Simulation summary

- Ti$_{2}$VMo$_{2}$ (space group R$\bar{3}$m): DFT-HSE06 density of states within about 0.2 eV of the Fermi energy 0.902 states/eV per atom
- Ti$_{2}$PdSi$_{2}$(100) surface (space group P4/mbm), 9.3 Å film: DFT-PBEsol density of states within about 0.2 eV of the Fermi energy 0.845 states/eV per atom
- BaPt3Cu2 (space group P6/mmm), Rb substituting for Ba, 1 in 6: r²SCAN+SOC (remark: doubtful) substitutional energy 2.64 eV
- LiVSe$_{2}$(11$\bar{2}$0) surface (space group R3m), 16.8 Å film: DFT-r2SCAN surface energy σ 0.74 J m⁻²
- EuRu$_{2}$As$_{2}$, thin film exposing the (101) face, about 8 Å thick, with Sb for the outermost As: PBEsol+U magnetization M 1.42 μ_B/atom
- Ti5Te4 (space group I4/m): DFT-r2SCAN cell parameter a 10.19 angstrom, c-axis length 3.760 angstrom; vs experiment: a = 10.16, c = 3.772 Å (Ti5Te4 type, tI18)
- trigonal Li$_{2}$ZrF$_{6}$(10$\bar{1}$1) surface, 9.5 Å film: HISS E$_{vac}$ − E$_{CBM}$ 2.57 eV
- TaRhNiZn (space group I$\bar{4}$m2), $\mathrm{Nb_{Ta}}$, 1 in 8: DFT-HSE06 (remark: doubtful: the average over energy may be far from the value at the Fermi level itself, and can even change the other way) density of states within about 0.4 eV of the Fermi energy 0.302 states/eV per atom
- SrCaAg$_{2}$O$_{4}$ (space group P$\bar{1}$): DFT-HSE06 E$_{form}$ -1.49 eV/atom
- Cu2ZnSiS2Se2 (space group C2): PET-OMat-S (machine-learned potential) bulk modulus 72 GPa
- IrPTe(001) surface (space group P2$_{1}$3), 12.0 Å film: DFT-HSE06 mean nearest-neighbour distance 2.393 angstrom, slab thickness d between the centres of the outermost atoms 10.64 angstrom, shortest interatomic distance 2.276 angstrom
- Ta₂WVS₈ (space group Pmm2), neutral F interstitial (Fᵢ), cell size N_atoms = 24: HISS net spin magnetization integrated over the cell 1 μ_B, max. atomic spin moment m$_{s}$ 1.522 μ_B
- ScTi$_{3}$Ni$_{8}$ (space group R3m): SevenNet-l3i5 (machine-learned potential) cell volume per atom 12.7 Å^3/atom
- SnSb2Te4 (space group R-3m), Se substituting for Te (3-fold site), 1 in 16: rVV10 substitutional energy -0.11 eV
- kappa-Co3AlC (space group Pm-3m), neutral Co-on-Al antisite, 35-atom cell: optPBE-vdW density of states within about 0.4 eV of the Fermi energy 0.848 states/eV per atom, spin polarisation near the Fermi level -20.03 %, net spin magnetization integrated over the cell 4.605 μ_B, max. atomic spin moment m$_{s}$ 2.095 μ_B
- CdZnO$_{2}$(100) surface (space group Pna2$_{1}$), 11.8 Å film: DFT-HSE06 surface energy σ 0.85 J m⁻²
- MgZnS$_{2}$ (space group P$\bar{4}$m2), $\mathrm{Br_{S}}$, under +1.5% of biaxial strain in the (001) plane, 1 in 16: DFT-PBEsol cell parameter a 3.940 angstrom, c-axis length 5.532 angstrom, average distance from the impurity site to the 4 nearest atoms 2.725 angstrom, atomic volume change ΔΩ/Ω$_{0}$ 2.002 %
- HfMnO$_{4}$ (space group P2/c): DFT-PBEsol (remark: not the ground state) E$_{form}$ -2.60 eV/atom
- TiZr$_{2}$TaSe$_{8}$ (space group C2/m), $\mathrm{Te_{Se}}$ (site 1 of 4), 1 in 16: optB88-vdW substitutional energy 0.68 eV
- TiMo3Se2Te6 (space group P3m1), neutral Te vacancy (site 3 of 6), 36-atom cell: vdW-DF-C09 density of states within about 0.4 eV of the Fermi energy 0.374 states/eV per atom
- Li3ClI2 (space group Imm2), Te substituting for I, 1 in 10: DFT-HSE06 substitutional energy 2.31 eV
- TaNb$_{4}$Mn$_{5}$(101) surface (space group P4/mmm), 11.9 Å film: DFT-PBEsol computed band gap E$_{g}$ 0.00 eV
- La3MnGaSe7 (space group P63), P substituting for Se (site 2 of 3), 1 in 28: PET-OMat-S (machine-learned potential) (remark: not the ground state) substitutional energy 1.83 eV
- Hf$_{2}$N(001) surface (space group Pnnm), 8.0 Å film: HISS+SOC WF 3.21 eV